Relaxed structures from a DFT study of interstitial O near the interface of amorphous HfO2 on amorphous In2O3

They can include metastable forms and reference structures, such as a clean host or a free molecule. Learned potentials proposed many of the starting structures, and made any amorphous part.

A periodic cell (Hf40In52O159, charge -2), relaxed in r2SCAN:
251
Lattice="11 0 0 0 11 0 0 0 26.2338" pbc="T T T"
O 7.642 3.865 0.159
Hf 5.837 5.284 0.337
O 9.573 7.15 0.338
Hf 7.734 8.081 0.255
O 5.781 9.361 0.367
O 10.92 4.586 0.493
In 1.887 5.602 0.499
O 4.037 6.272 0.503
O 1.027 0.825 0.565
In 9.756 0.201 0.671
O 7.677 0.96 0.779
O 2.682 3.604 0.989
O 2.701 9.673 1.093
In 4.113 8.173 1.236
In 5.714 0.293 1.398
In 0.719 2.868 1.372
O 3.76 1.23 1.608
O 6.759 6.955 1.65
O 8.65 9.409 1.651
In 10.812 8.268 1.826
O 9.876 1.97 1.926
O 1.653 7.211 2.015
In 7.86 2.819 2.052
O 5.561 4.521 2.176
In 2.1 0.14 2.44
O 6.059 1.947 2.712
In 4.166 3.012 2.708
O 1.008 4.746 2.924
O 0.222 10.11 3.041
O 8.186 4.6 3.24
O 1.342 1.934 3.291
O 4.335 7.437 3.316
In 7.502 9.164 3.317
O 5.636 10.157 3.307
In 6.366 5.956 3.476
In 10.123 5.314 3.559
In 2.399 6.375 3.746
O 10.064 7.432 3.695
In 10.279 1.427 3.941
O 8.241 1.901 4.119
O 3.492 4.481 4.187
O 7.153 7.572 4.498
O 2.69 10.514 4.498
In 6.33 0.897 4.597
O 4.299 1.972 4.681
In 1.564 3.577 4.658
O 10.416 3.414 4.81
In 4.275 9.007 4.775
In 0.803 9.517 4.99
O 7.905 10.352 4.975
O 2.278 7.99 5.213
In 8.208 3.632 5.354
O 6.344 5.028 5.434
O 1.28 5.564 5.568
In 8.95 7.515 5.614
O 10.743 0.418 5.685
O 9.209 5.493 5.664
In 4.769 3.68 5.833
In 3.19 0.823 6.135
O 6.667 2.408 6.211
O 5.114 10.689 6.197
O 1.831 2.518 6.437
O 10.394 8.842 6.456
O 4.626 7.902 6.601
In 9.019 10.514 6.664
In 10.739 4.874 6.948
In 2.608 6.687 6.947
In 5.999 6.321 7.154
O 7.587 7.872 7.185
O 4.152 5.173 7.251
In 0.323 1.558 7.527
O 4.197 2.295 7.495
O 9.675 3.05 7.467
O 1.889 10.853 7.619
In 6.006 1.334 7.859
In 5.737 9.302 7.858
O 1.531 4.953 8.117
O 7.419 10.742 8.077
O 10.062 6.382 8.282
O 10.136 0.058 8.399
In 2.949 3.576 8.544
O 1.692 7.649 8.535
O 7.276 5.114 8.577
In 0.406 9.255 8.554
O 4.71 10.907 9.02
In 8.271 7.12 9.06
O 5.927 7.61 9.102
In 8.718 3.467 9.321
O 1.497 2.118 9.364
In 2.673 0.313 9.603
O 6.623 2.333 9.601
In 0.677 6.025 9.659
O 9.579 8.819 9.669
In 8.615 10.757 9.993
O 10.433 4.349 10.067
O 4.047 4.173 10.162
In 6.035 4.434 10.15
O 1.369 9.93 10.424
O 9.328 1.748 10.616
O 6.683 9.96 10.827
In 5.577 0.768 10.864
In 0.349 2.806 11.082
O 7.932 7.25 11.16
In 5.704 7.968 11.17
O 3.599 1.114 11.339
O 7.834 4.209 11.256
O 3.59 7.41 11.268
O 0.491 7.096 11.405
O 1.709 4.636 11.522
O 5.748 5.853 11.72
In 9.709 8.223 11.753
In 3.663 5.39 11.936
In 2.002 8.568 11.869
O 9.01 10.225 12.087
In 8.283 2.541 12.399
O 6.724 1.157 12.501
O 0.944 1.537 12.738
In 7.697 5.781 12.713
O 10.216 3.624 12.855
In 0.246 5.423 12.866
In 3.008 2.229 13.041
O 4.43 3.689 13.099
O 5.819 8.675 13.195
O 0.208 9.005 13.224
O 9.534 6.746 13.348
In 7.189 10.241 13.267
In 10.466 10.944 13.362
O 3.084 9.065 13.58
O 9.244 1.538 14.009
O 7.205 3.543 14.083
O 1.578 3.89 14.228
O 4.014 6.084 14.165
O 6.785 6.059 14.542
O 3.641 0.99 14.58
Hf 0.096 2.623 14.628
O 0.864 6.441 14.582
Hf 4.505 8.099 14.738
Hf 5.394 4.366 14.755
O 8.822 9.277 14.8
In 2.212 10.431 14.861
Hf 10.467 7.92 15.003
O 6.91 0.347 15.146
O 0.476 0.533 15.14
Hf 2.431 5.509 15.512
Hf 7.903 2.255 15.57
O 9.655 3.672 15.593
O 1.092 8.826 15.748
O 3.577 3.882 15.912
O 6.129 8.434 15.87
O 5.862 2.63 16.146
O 3.833 9.762 16.092
Hf 4.906 0.646 16.192
O 9.329 6.562 16.199
O 3.285 7.215 16.315
Hf 7.215 6.899 16.391
O 9.088 0.971 16.628
O 0.82 2.442 16.618
O 5.687 5.447 16.621
Hf 8.123 10.158 16.572
O 10.128 9.771 17.171
Hf 9.39 4.762 17.256
O 1.671 5.096 17.33
O 7.981 3.304 17.399
Hf 2.258 8.579 17.404
Hf 0.013 0.737 17.503
O 6.253 10.761 17.481
O 3.608 1.217 17.562
Hf 2.505 3.119 17.63
O 7.957 8.415 17.711
Hf 6.174 4.066 17.915
O 1.603 10.473 17.86
O 7.697 5.693 18.13
O 0.655 7.547 18.169
O 4.341 3.435 18.494
O 10.546 4.488 18.802
Hf 9.925 8.691 18.882
O 1.441 1.687 18.979
O 8.396 10.428 18.988
O 10.019 1.575 19.145
O 3.212 9.031 19.211
Hf 6.485 9.847 19.243
Hf 2.903 0.22 19.4
Hf 1.123 5.849 19.37
O 5.865 7.988 19.48
O 2.009 3.937 19.584
O 3.165 6.173 19.638
O 5.924 4.838 19.742
O 4.92 10.963 19.831
O 9.108 7.159 19.897
Hf 0.18 2.945 20.189
Hf 7.159 6.439 20.162
O 10.557 9.913 20.297
Hf 3.999 4.12 20.378
O 7.183 2.043 20.477
Hf 4.031 7.658 20.547
Hf 8.779 0.728 20.558
O 0.544 7.395 20.686
O 3.555 1.875 20.818
O 0.191 4.899 21.21
O 7.068 10.47 21.199
O 2.005 10.723 21.227
O 8.291 5.144 21.309
Hf 5.477 1.23 21.424
O 9.53 2.529 21.503
O 5.462 6.563 21.483
O 5.259 3.384 21.791
Hf 0.856 9.084 21.751
Hf 9.85 6.524 21.852
O 1.062 2.454 21.997
O 3.058 4.858 22.015
O 7.792 7.603 21.979
O 2.812 8.098 22.052
Hf 7.489 3.46 22.151
O 9.26 0.159 22.463
O 10.024 8.499 22.635
O 4.442 0.117 22.75
Hf 2.532 1.085 22.783
Hf 1.313 4.463 23.039
Hf 8.022 9.557 22.959
O 6.578 1.831 23.091
O 0.672 6.462 23.216
Hf 10.319 1.783 23.386
O 6.49 4.782 23.408
Hf 6.452 6.827 23.355
O 6.009 8.81 23.448
Hf 4.434 4.426 23.567
O 0.864 0.536 23.803
O 3.061 2.817 23.756
O 1.161 8.992 23.836
O 8.54 3.126 23.865
O 9.286 6.157 23.895
O 4.509 6.457 23.857
Hf 2.624 7.294 24.013
O 0.028 3.522 24.213
O 7.127 10.763 24.368
Hf 5.064 10.269 24.547
O 2.493 5.211 24.553
Hf 10.487 7.769 24.688
O 8.589 8.711 24.739
O 3.149 0.404 24.828
Hf 7.4 1.674 24.987
O 3.526 8.875 24.978
O 9.417 1.162 25.097
In 9.386 4.57 25.302
O 6.808 6.644 25.378
O 4.939 3.868 25.473
Hf 1.742 10.121 25.514
O 5.436 1.123 25.634
O 1.296 7.322 25.639
In 3.576 2.223 25.846
O 10.85 9.49 26.213

A periodic cell (Hf40In52O159), relaxed in r2SCAN:
251
Lattice="11 0 0 0 11 0 0 0 26.2338" pbc="T T T"
O 10.887 9.48 0.017
O 9.53 7.126 0.241
Hf 7.712 8.169 0.211
O 5.872 9.484 0.249
O 0.033 4.555 0.335
Hf 5.538 5.481 0.295
In 9.857 0.247 0.605
O 1.079 0.806 0.577
In 1.804 5.712 0.609
O 3.873 6.473 0.552
O 7.749 0.868 0.739
O 2.748 3.683 1.042
O 2.818 9.647 1.158
In 5.753 0.34 1.396
In 0.774 2.916 1.413
In 4.383 8.296 1.458
O 3.791 1.247 1.633
O 6.479 7.254 1.68
O 8.677 9.318 1.68
O 9.915 1.995 1.879
In 10.703 8.327 1.92
In 7.936 2.87 2.03
O 5.577 4.618 2.078
O 1.475 7.243 2.115
In 2.125 0.138 2.473
O 6.106 2.026 2.634
In 4.194 3.074 2.711
O 0.993 4.74 2.883
O 8.259 4.736 2.995
O 0.198 10.181 3.083
O 5.624 10.145 3.215
O 1.368 1.944 3.293
In 7.477 9.136 3.338
In 6.498 5.926 3.445
O 4.245 7.484 3.428
In 10.146 5.331 3.632
In 2.354 6.436 3.807
O 10.002 7.452 3.757
In 10.284 1.412 3.905
O 8.247 1.988 4.081
O 3.492 4.503 4.186
O 7.142 7.549 4.531
O 2.676 10.546 4.515
In 6.342 0.932 4.564
O 4.352 1.983 4.65
In 1.563 3.595 4.662
O 10.421 3.405 4.76
In 4.226 9.03 4.874
O 7.893 10.413 4.929
In 0.787 9.582 5.056
O 2.229 8.036 5.304
O 6.415 4.977 5.405
In 8.298 3.554 5.523
O 1.254 5.577 5.561
O 10.702 0.461 5.694
O 9.219 5.471 5.682
In 8.951 7.504 5.67
In 4.795 3.695 5.821
In 3.201 0.857 6.139
O 6.693 2.354 6.225
O 5.093 10.664 6.167
O 1.83 2.543 6.44
O 10.358 8.883 6.481
O 4.611 7.891 6.657
In 8.981 10.54 6.662
In 10.75 4.927 7.028
In 2.619 6.716 7.005
In 6.022 6.316 7.139
O 4.177 5.177 7.236
O 7.575 7.875 7.2
O 9.625 3.085 7.419
In 0.322 1.571 7.53
O 4.208 2.317 7.47
O 1.875 10.876 7.603
In 5.997 1.34 7.883
In 5.721 9.303 7.894
O 1.57 5.014 8.131
O 7.398 10.74 8.08
O 10.083 6.464 8.301
O 10.114 0.091 8.397
In 2.962 3.593 8.542
O 7.28 5.124 8.584
O 1.696 7.687 8.587
In 0.365 9.258 8.582
O 4.699 10.926 9.015
In 8.265 7.147 9.095
O 5.939 7.612 9.122
In 8.687 3.467 9.332
O 1.502 2.147 9.358
In 2.654 0.324 9.6
O 6.62 2.359 9.608
In 0.703 6.056 9.716
O 9.558 8.845 9.697
O 10.45 4.341 9.944
In 8.618 10.787 9.996
O 4.038 4.174 10.182
In 6.029 4.469 10.171
O 1.338 9.97 10.444
O 9.326 1.789 10.627
O 6.678 9.985 10.841
In 5.576 0.789 10.872
In 0.349 2.878 11.079
O 7.92 7.286 11.189
In 5.68 7.983 11.175
O 3.597 1.109 11.335
O 7.834 4.249 11.282
O 3.568 7.421 11.257
O 0.458 7.147 11.449
O 1.661 4.729 11.517
O 5.734 5.875 11.736
In 9.686 8.261 11.816
In 1.995 8.595 11.867
In 3.65 5.408 11.957
O 9.037 10.281 12.062
In 8.277 2.577 12.419
O 6.727 1.181 12.506
O 0.963 1.598 12.735
In 7.678 5.836 12.741
O 10.226 3.681 12.855
In 3.043 2.226 13.026
In 0.228 5.507 12.951
O 4.443 3.699 13.114
O 5.83 8.672 13.191
In 7.199 10.248 13.225
In 10.497 -0.001 13.32
O 0.211 9.051 13.293
O 9.502 6.785 13.407
O 3.121 9.079 13.554
O 9.274 1.575 14.009
O 7.209 3.513 14.15
O 1.588 3.96 14.221
O 3.982 6.093 14.161
O 3.654 1.016 14.594
Hf 0.125 2.67 14.599
O 6.718 6.041 14.571
O 0.789 6.459 14.736
Hf 4.527 8.104 14.718
O 8.743 9.301 14.677
Hf 5.395 4.341 14.795
In 2.248 10.436 14.833
O 6.902 0.371 15.14
O 0.508 0.559 15.132
Hf 10.448 8.044 15.125
Hf 2.432 5.528 15.524
Hf 7.941 2.232 15.601
O 9.687 3.665 15.635
O 1.205 8.837 15.732
O 6.176 8.445 15.843
O 3.591 3.875 15.921
O 3.869 9.769 16.083
Hf 4.934 0.641 16.182
O 5.903 2.628 16.238
O 9.247 6.562 16.262
O 3.351 7.2 16.335
Hf 7.16 6.856 16.432
Hf 8.085 10.095 16.479
O 9.141 0.857 16.582
O 0.891 2.469 16.596
O 5.702 5.383 16.696
O 10.059 9.41 16.899
Hf 9.406 4.765 17.279
Hf 0.096 0.776 17.388
O 1.747 5.089 17.374
Hf 2.288 8.536 17.397
O 8.044 3.258 17.457
O 6.254 10.738 17.469
O 3.669 1.197 17.609
Hf 2.572 3.148 17.639
O 7.841 8.388 17.757
O 1.541 10.431 17.864
Hf 6.244 4.012 17.99
O 7.66 5.64 18.226
O 0.673 7.518 18.165
O 4.399 3.474 18.544
O 10.615 4.476 18.782
Hf 9.921 8.649 18.804
O 8.48 10.395 18.809
O 1.504 1.686 18.942
O 10.091 1.57 19.026
Hf 6.569 9.689 19.115
O 3.192 9.039 19.211
Hf 2.941 0.166 19.345
Hf 1.212 5.851 19.389
O 5.842 7.85 19.39
O 2.124 3.908 19.629
O 3.163 6.262 19.614
O 9.099 7.184 19.875
O 4.968 10.749 19.878
Hf 0.247 2.945 20.118
O 6.15 4.497 20.056
Hf 7.161 6.416 20.193
O 10.5 9.907 20.258
Hf 8.927 0.62 20.401
O 7.199 1.8 20.541
Hf 4.085 3.684 20.516
Hf 4.051 7.667 20.542
O 0.544 7.434 20.707
O 3.678 1.71 20.756
O 7.162 10.254 21.051
O 0.289 4.94 21.179
O 1.959 10.735 21.183
O 9.565 2.521 21.309
O 8.436 5.163 21.288
Hf 5.601 0.797 21.512
O 5.519 6.636 21.546
Hf 7.483 3.483 21.782
Hf 9.892 6.565 21.835
Hf 0.854 9.119 21.759
O 7.831 7.649 21.94
O 1.087 2.476 21.975
O 3.182 4.697 22
O 5.418 2.896 22.08
O 2.815 8.043 22.082
O 9.27 0.165 22.348
O 10.028 8.568 22.665
O 4.261 10.899 22.709
Hf 2.408 1.001 22.793
Hf 8.045 9.592 22.879
Hf 1.257 4.487 23.05
O 6.542 4.787 23.217
Hf 10.216 1.794 23.255
O 0.548 6.445 23.292
Hf 6.64 6.804 23.401
O 6.774 0.311 23.534
O 8.159 2.702 23.459
O 3.489 2.629 23.587
Hf 4.544 4.498 23.558
O 0.709 0.455 23.662
O 6.196 8.818 23.652
O 1.215 8.988 23.845
O 10.619 3.716 23.93
O 9.073 6.341 23.865
O 4.679 6.473 24.038
Hf 2.689 7.319 24.042
O 2.162 2.756 24.272
O 2.561 5.257 24.441
Hf 5.045 10.309 24.516
Hf 10.488 7.883 24.689
O 8.594 9.036 24.809
O 3.109 0.398 24.861
O 9.378 1.152 25.017
O 3.581 8.896 24.96
Hf 7.438 1.771 25.096
In 9.373 4.823 25.343
O 4.93 3.894 25.474
O 6.925 6.542 25.474
O 5.479 1.128 25.6
O 1.318 7.38 25.63
Hf 1.827 10.022 25.613
In 3.554 2.197 25.943
O 7.836 3.599 26.164

A periodic cell (Hf40In52O159), relaxed in r2SCAN:
251
Lattice="11 0 0 0 11 0 0 0 26.2338" pbc="T T T"
O 10.905 9.506 0.017
Hf 7.703 8.136 0.203
O 9.53 7.152 0.271
O 5.842 9.453 0.262
O 10.964 4.583 0.416
Hf 5.545 5.506 0.353
O 1.105 0.873 0.531
In 9.821 0.217 0.63
In 1.784 5.705 0.624
O 3.861 6.477 0.562
O 7.725 0.856 0.735
O 2.696 3.689 1.034
O 2.789 9.713 1.097
In 5.723 0.345 1.381
In 0.741 2.917 1.411
In 4.296 8.32 1.43
O 3.779 1.279 1.606
O 6.494 7.204 1.66
O 8.661 9.329 1.662
O 9.898 1.966 1.881
In 10.714 8.333 1.896
In 7.922 2.859 2.029
O 5.566 4.623 2.127
O 1.507 7.28 2.106
In 2.113 0.161 2.447
O 6.094 2.022 2.632
In 4.182 3.082 2.699
O 1.003 4.779 2.898
O 8.251 4.72 3.019
O 0.185 10.204 3.061
O 5.615 10.169 3.218
O 1.355 1.96 3.287
In 7.47 9.166 3.324
O 4.238 7.518 3.405
In 6.505 5.936 3.46
In 10.14 5.346 3.614
O 10.016 7.469 3.747
In 2.354 6.45 3.805
In 10.278 1.42 3.911
O 8.241 1.992 4.083
O 3.488 4.514 4.187
O 7.147 7.575 4.515
O 2.664 10.56 4.497
In 6.332 0.944 4.558
O 4.34 1.996 4.646
In 1.561 3.61 4.659
O 10.418 3.42 4.753
In 4.221 9.049 4.863
O 7.887 10.422 4.929
In 0.777 9.586 5.03
O 2.227 8.051 5.3
O 6.412 4.996 5.418
In 8.29 3.574 5.505
O 1.262 5.59 5.572
O 10.702 0.466 5.693
O 9.219 5.489 5.67
In 8.948 7.521 5.656
In 4.789 3.707 5.816
In 3.189 0.867 6.129
O 6.685 2.371 6.219
O 5.083 10.676 6.164
O 1.822 2.553 6.437
O 10.358 8.892 6.473
O 4.609 7.9 6.647
In 8.979 10.548 6.659
In 10.749 4.938 7.014
In 2.616 6.726 7.002
In 6.014 6.325 7.148
O 4.17 5.185 7.239
O 7.573 7.882 7.194
O 9.627 3.098 7.419
In 0.318 1.582 7.529
O 4.202 2.324 7.466
O 1.873 10.887 7.606
In 5.993 1.351 7.876
In 5.717 9.313 7.883
O 1.56 5.017 8.136
O 7.394 10.749 8.077
O 10.077 6.464 8.298
O 10.111 0.099 8.395
In 2.958 3.602 8.537
O 7.278 5.133 8.589
O 1.691 7.695 8.585
In 0.368 9.271 8.573
O 4.699 10.934 9.014
In 8.264 7.157 9.088
O 5.936 7.623 9.117
In 8.689 3.477 9.331
O 1.498 2.155 9.36
In 2.654 0.334 9.598
O 6.619 2.362 9.605
In 0.692 6.064 9.711
O 9.561 8.851 9.694
O 10.44 4.356 9.969
In 8.616 10.791 9.994
O 4.036 4.176 10.181
In 6.027 4.468 10.171
O 1.337 9.977 10.443
O 9.325 1.792 10.628
O 6.678 9.986 10.844
In 5.576 0.793 10.868
In 0.348 2.881 11.081
O 7.922 7.292 11.184
In 5.679 7.987 11.171
O 3.596 1.109 11.339
O 7.828 4.248 11.286
O 3.569 7.423 11.255
O 1.663 4.722 11.529
O 0.462 7.147 11.45
O 5.732 5.88 11.733
In 9.689 8.263 11.811
In 1.996 8.598 11.86
In 3.649 5.41 11.952
O 9.034 10.28 12.064
In 8.276 2.576 12.421
O 6.724 1.181 12.505
O 0.962 1.599 12.738
In 7.679 5.841 12.733
O 10.22 3.678 12.862
In 3.042 2.227 13.028
In 0.227 5.503 12.951
O 4.441 3.7 13.11
O 5.829 8.669 13.193
In 7.196 10.248 13.224
In 10.5 0.003 13.313
O 0.211 9.053 13.292
O 9.506 6.787 13.405
O 3.119 9.076 13.553
O 9.269 1.569 14.014
O 7.203 3.502 14.153
O 1.575 3.958 14.235
O 3.984 6.092 14.164
O 3.652 1.016 14.599
Hf 0.114 2.666 14.603
O 6.729 6.034 14.566
O 0.796 6.465 14.731
Hf 4.524 8.1 14.717
O 8.738 9.287 14.687
Hf 5.396 4.337 14.789
In 2.244 10.437 14.823
O 6.9 0.364 15.142
O 0.505 0.554 15.134
Hf 10.451 8.042 15.122
Hf 2.432 5.528 15.524
Hf 7.936 2.226 15.606
O 9.678 3.663 15.639
O 1.203 8.844 15.735
O 6.166 8.435 15.848
O 3.583 3.863 15.907
O 3.859 9.766 16.088
Hf 4.928 0.637 16.192
O 5.9 2.621 16.239
O 9.26 6.561 16.27
O 3.349 7.197 16.343
Hf 7.165 6.853 16.425
Hf 8.084 10.091 16.481
O 9.133 0.854 16.595
O 0.867 2.454 16.607
O 5.7 5.384 16.687
O 10.066 9.424 16.908
Hf 9.405 4.76 17.288
Hf 0.085 0.753 17.402
O 1.752 5.078 17.376
Hf 2.297 8.556 17.391
O 8.041 3.252 17.465
O 6.254 10.732 17.471
O 3.661 1.189 17.617
Hf 2.562 3.119 17.61
O 7.843 8.385 17.752
O 1.548 10.431 17.892
Hf 6.241 4.013 17.98
O 7.663 5.641 18.219
O 0.694 7.507 18.161
O 4.384 3.475 18.508
O 10.61 4.474 18.802
Hf 9.921 8.623 18.797
O 8.478 10.376 18.834
O 1.504 1.675 18.952
O 10.094 1.547 19.052
Hf 6.563 9.686 19.121
O 3.192 9.017 19.234
Hf 2.927 0.174 19.398
Hf 1.209 5.833 19.383
O 5.843 7.846 19.399
O 2.098 3.887 19.612
O 3.204 6.144 19.693
O 9.094 7.18 19.889
O 4.974 10.791 19.882
O 6.134 4.506 20.026
Hf 0.251 2.923 20.144
Hf 7.16 6.407 20.204
O 10.525 9.87 20.241
Hf 8.971 0.565 20.436
Hf 4.013 3.808 20.445
O 7.273 1.748 20.623
Hf 4.043 7.64 20.558
O 0.561 7.393 20.693
O 3.635 1.771 20.857
O 7.163 10.2 21.073
O 0.31 4.894 21.204
O 1.944 10.746 21.212
O 8.472 5.127 21.26
O 9.598 2.485 21.358
O 5.502 6.625 21.536
Hf 5.647 0.733 21.56
Hf 0.875 9.092 21.747
O 5.501 2.976 21.805
Hf 7.604 3.461 21.818
Hf 9.928 6.524 21.845
O 1.083 2.439 21.998
O 7.822 7.553 21.98
O 3.185 4.661 22.056
O 2.802 8.023 22.085
O 9.351 0.085 22.375
O 10.034 8.502 22.642
O 4.28 10.752 22.667
Hf 2.557 1.084 22.806
Hf 8.057 9.505 22.896
O 5.175 2.333 23.085
Hf 1.301 4.406 23.083
O 6.453 4.688 23.211
Hf 10.272 1.728 23.301
O 0.605 6.418 23.277
Hf 6.564 6.698 23.399
O 6.837 0.208 23.546
O 8.243 2.716 23.509
Hf 4.381 4.383 23.725
O 6.21 8.733 23.694
O 0.874 0.547 23.799
O 1.17 8.999 23.834
O 2.773 2.872 23.938
O 9.141 6.257 23.882
O 10.72 3.617 24.026
O 4.619 6.399 24.049
Hf 2.648 7.301 24.058
Hf 5.063 10.253 24.516
O 2.505 5.252 24.552
Hf 10.486 7.842 24.701
O 3.199 0.426 24.801
O 8.624 9 24.811
O 3.536 8.902 24.944
O 9.375 1.079 25.02
Hf 7.425 1.726 25.084
In 9.374 4.733 25.333
O 6.933 6.497 25.46
Hf 1.792 10.122 25.523
O 5.488 1.091 25.579
O 4.919 3.877 25.609
O 1.281 7.361 25.637
In 3.486 2.213 25.91
O 7.837 3.55 26.173

A periodic cell (Hf40In52O159), relaxed in r2SCAN:
251
Lattice="11 0 0 0 11 0 0 0 26.2338" pbc="T T T"
O 10.932 9.579 0.043
Hf 5.416 5.566 0.242
Hf 7.789 8.141 0.218
O 5.77 9.643 0.221
O 9.565 7.212 0.32
O 10.917 4.616 0.436
O 1.293 1.028 0.472
In 9.739 0.203 0.636
In 1.753 5.726 0.629
O 3.796 6.596 0.573
O 7.64 0.911 0.732
O 2.635 3.724 1.105
O 2.783 9.708 1.116
In 5.722 0.407 1.445
In 0.675 2.972 1.472
In 4.354 8.389 1.48
O 3.825 1.307 1.577
O 6.489 7.46 1.725
O 8.673 9.44 1.653
O 9.877 1.928 1.867
In 10.734 8.396 1.916
In 7.915 2.915 2.006
O 5.523 4.758 2.064
O 1.466 7.276 2.137
In 2.133 0.206 2.434
O 6.083 2.123 2.645
In 4.188 3.164 2.653
O 0.948 4.792 2.915
O 8.204 4.761 3.035
O 0.208 10.244 3.065
O 5.611 10.205 3.228
O 1.327 1.968 3.305
In 7.455 9.154 3.303
In 6.44 6.007 3.443
O 4.244 7.53 3.441
In 10.1 5.4 3.606
O 9.925 7.52 3.713
In 2.351 6.474 3.818
In 10.252 1.424 3.918
O 8.225 2.014 4.056
O 3.466 4.544 4.174
O 2.679 10.586 4.487
In 6.332 0.972 4.565
O 4.33 2.027 4.626
O 7.098 7.606 4.551
O 10.385 3.438 4.744
In 1.535 3.632 4.66
In 4.221 9.07 4.891
O 7.9 10.439 4.905
In 0.793 9.635 5.05
O 2.221 8.081 5.312
O 6.39 5.025 5.402
In 8.265 3.616 5.467
O 1.251 5.617 5.572
O 10.696 0.487 5.7
O 9.211 5.526 5.664
In 8.922 7.557 5.654
In 4.775 3.731 5.801
In 3.191 0.899 6.118
O 6.687 2.397 6.212
O 5.091 10.706 6.166
O 1.815 2.577 6.435
O 10.356 8.909 6.466
O 4.599 7.926 6.671
In 8.97 10.562 6.655
In 10.735 4.956 7.007
In 2.607 6.744 7.008
In 6.007 6.343 7.145
O 4.16 5.205 7.23
O 7.567 7.909 7.207
O 9.631 3.117 7.422
In 0.312 1.601 7.532
O 4.202 2.347 7.456
O 1.873 10.904 7.591
In 5.992 1.372 7.869
In 5.721 9.33 7.9
O 1.55 5.027 8.132
O 7.393 10.77 8.077
O 10.069 6.469 8.304
O 10.109 0.108 8.392
In 2.954 3.618 8.532
O 7.275 5.145 8.585
O 1.682 7.707 8.59
In 0.361 9.283 8.572
O 4.698 10.953 9.01
In 8.258 7.164 9.091
O 5.933 7.629 9.121
In 8.695 3.488 9.331
O 1.498 2.164 9.356
In 2.653 0.343 9.592
O 6.621 2.373 9.601
In 0.687 6.068 9.709
O 9.559 8.857 9.694
O 10.439 4.366 9.992
In 8.616 10.8 9.994
O 4.037 4.183 10.173
In 6.029 4.472 10.166
O 1.341 9.983 10.44
O 9.329 1.798 10.625
O 6.672 9.992 10.839
In 5.575 0.806 10.866
In 0.353 2.878 11.084
O 7.921 7.299 11.187
In 5.674 7.988 11.172
O 3.595 1.117 11.336
O 7.83 4.248 11.289
O 3.568 7.417 11.251
O 0.466 7.147 11.449
O 1.67 4.717 11.533
O 5.734 5.88 11.729
In 9.693 8.263 11.809
In 2 8.598 11.855
In 3.653 5.403 11.955
O 9.039 10.28 12.059
In 8.287 2.576 12.423
O 6.734 1.183 12.497
O 0.963 1.585 12.734
In 7.679 5.844 12.727
O 10.232 3.67 12.871
In 0.232 5.497 12.943
In 3.043 2.222 13.039
O 4.457 3.687 13.106
O 5.833 8.661 13.192
In 7.197 10.245 13.21
O 0.217 9.044 13.287
In 10.509 10.993 13.309
O 9.512 6.778 13.398
O 3.125 9.054 13.556
O 9.279 1.556 14.012
O 7.215 3.483 14.161
O 1.609 3.92 14.227
O 3.985 6.074 14.163
O 3.671 0.987 14.586
Hf 0.129 2.651 14.605
O 6.727 6.017 14.559
O 0.796 6.422 14.741
Hf 4.534 8.081 14.717
O 8.742 9.264 14.67
Hf 5.407 4.313 14.787
In 2.253 10.415 14.83
O 6.908 0.341 15.129
O 0.515 0.539 15.135
Hf 10.451 8.017 15.114
Hf 2.444 5.494 15.526
Hf 7.947 2.202 15.606
O 9.689 3.641 15.64
O 1.208 8.811 15.724
O 6.186 8.418 15.843
O 3.604 3.841 15.921
O 3.872 9.74 16.089
Hf 4.94 0.613 16.183
O 5.91 2.593 16.239
O 9.263 6.536 16.256
O 3.362 7.168 16.344
Hf 7.177 6.827 16.419
Hf 8.087 10.053 16.466
O 9.14 0.816 16.586
O 0.884 2.45 16.609
O 5.713 5.366 16.685
O 10.055 9.359 16.895
Hf 9.417 4.739 17.287
Hf 0.088 0.751 17.391
O 1.783 5.06 17.392
Hf 2.289 8.507 17.385
O 8.054 3.231 17.462
O 6.282 10.709 17.459
O 3.643 1.17 17.584
Hf 2.592 3.095 17.641
O 7.829 8.356 17.772
O 1.534 10.393 17.865
Hf 6.253 3.995 17.977
O 7.688 5.625 18.21
O 0.698 7.466 18.165
O 4.414 3.437 18.543
O 10.626 4.45 18.8
Hf 9.932 8.6 18.8
O 8.499 10.342 18.847
O 1.487 1.638 18.938
O 10.08 1.52 19.035
Hf 6.586 9.667 19.119
O 3.166 8.943 19.242
Hf 2.89 0.127 19.341
Hf 1.231 5.782 19.388
O 5.855 7.843 19.461
O 2.112 3.849 19.636
O 3.253 6.059 19.73
O 4.937 10.782 19.739
O 9.129 7.141 19.9
O 6.15 4.543 19.995
Hf 0.246 2.888 20.138
Hf 7.186 6.392 20.207
O 10.555 9.838 20.242
Hf 8.94 0.568 20.442
Hf 4.075 3.884 20.489
O 7.231 1.79 20.559
Hf 4.059 7.588 20.578
O 3.624 1.746 20.732
O 0.598 7.337 20.701
O 7.118 10.264 21.078
O 0.311 4.854 21.212
O 1.998 10.678 21.209
Hf 5.485 0.903 21.297
O 9.609 2.431 21.33
O 8.449 5.087 21.285
O 5.502 6.534 21.564
Hf 0.89 9.032 21.737
Hf 7.489 3.452 21.829
Hf 9.936 6.475 21.846
O 5.367 2.97 21.915
O 1.097 2.386 21.991
O 7.819 7.517 21.985
O 3.219 4.686 22.13
O 2.848 7.975 22.116
O 9.332 0.057 22.371
O 10.044 8.462 22.623
O 4.417 10.945 22.649
Hf 2.522 1.005 22.788
Hf 8.037 9.5 22.891
Hf 1.352 4.386 23.081
Hf 10.292 1.704 23.275
O 6.543 4.642 23.3
O 0.628 6.393 23.276
O 8.299 2.673 23.447
Hf 6.552 6.672 23.413
O 6.116 8.681 23.589
Hf 4.525 4.147 23.712
O 0.877 0.488 23.791
O 1.182 8.954 23.815
O 2.87 2.773 23.865
O 9.176 6.229 23.903
O 7.017 10.996 23.926
O 10.777 3.569 24.024
O 5.568 2.127 24.14
O 4.648 6.231 24.14
Hf 2.679 7.202 24.076
Hf 5.091 10.207 24.483
O 2.425 5.182 24.629
Hf 10.505 7.813 24.671
O 3.219 0.334 24.782
O 8.64 8.924 24.78
O 3.566 8.836 24.903
Hf 7.48 1.729 25.047
O 9.464 1.143 25.055
In 9.399 4.649 25.274
O 5.385 1.375 25.416
O 6.917 6.563 25.497
Hf 1.831 10.035 25.512
O 1.293 7.404 25.647
O 4.728 3.929 25.708
In 3.172 2.176 25.939
O 7.856 3.564 26.161
